DFT results

DFT-PBEsol predicts that Mg₂CdZn₄O₇ (space group R3m) (-3% uniaxial strain along [0001]) has a calculated lowest direct bandgap of 0.530 eV.